Simulation summary

According to HSE06+D3(BJ), a 2D sheet of ordered W0.8Mo0.2S1.2Te0.8 (space group Cm, No. 8) (1 ML) (remark: doubtful: it includes the strain energy of another functional's geometry) has a formation energy of -0.5 eV per atom.
According to HSE06 hybrid DFT, LaSi3Ta (space group P63/mmc, No. 194) (remark: doubtful: it includes the strain energy of another functional's geometry) has a formation energy of -0.7 eV per atom.
According to r2SCAN meta-GGA, Co3Cu5Pt (space group Fmm2, No. 42) has a formation energy of 0.0 eV per atom.
According to r2SCAN meta-GGA, W2AlInO8 (space group Pmmm) has a formation energy of -2.2 eV per atom.
According to HSE06 hybrid DFT, Ta2NbW6Al3 (space group Immm) (remark: doubtful: it relaxed to a cell whose proportions differ from the given one's by over 8%) has a formation energy of 0.2 eV per atom.
According to r2SCAN meta-GGA, AtO6RhSr (space group P312, No. 149) has a formation energy of -1.3 eV per atom.
According to r2SCAN+D3(BJ), AcBrFI (space group R3m, No. 160) has a formation energy of -3.1 eV per atom.
According to PET-OMAD-S (machine-learned potential), Au2Pt (space group P-3m1, No. 164) has a formation energy of 0.0 eV per atom.